| Compound | Space group | System | Method | Remark | Result |
|---|---|---|---|---|---|
| Si-V | - | started as Cmcm | vdW-DF-cx | - | density of states within about 0.4 eV of the Fermi energy 0.400 states/eV per atom; structural energy difference relative to the P6/mmm form 2.36 meV per atom |
| Zr$_2$Ti$_2$Fe$_2$As$_3$ (zirconium titanium iron arsenide) | Imm2 | - | PBEsol | - | density of states within about 0.4 eV of the Fermi energy 0.803 states/eV per atom; spin polarization ratio near the Fermi energy -20.90 %; maximum local spin moment 1.254 μ_B; energy relative to the Amm2 ordering 16.08 meV per atom |
| intermetallic Mn$_2$Rh$_5$Cu | I4/mmm | at 16 GPa | PBEsol | not the ground state | density of states within about 0.4 eV of the Fermi energy 1.176 states/eV per atom; maximum local spin moment 2.673 μ_B |
| intermetallic Zr$_4$Pt$_2$NiPd | P1 | P1 order with 56% unlike pairs | r2SCAN+rVV10 | - | density of states within about 0.4 eV of the Fermi energy 0.748 states/eV per atom |